Computed values

Sr2MgTeO6 (#12)
functional: DFT-HSE06
calculated band gap: 4.64 eV

La2Ir2O7 (#227)
functional: DFT-PBEsol
calculated band gap: 0.00 eV

Mg2NbN3 (#15)
functional: DFT-HSE06
calculated band gap: 2.38 eV

CsCl-type cesium fluoride (#221)
functional: DFT-r2SCAN
calculated band gap: 6.75 eV
experiment: CsF (rocksalt, Fm-3m): band gap = 9.9 eV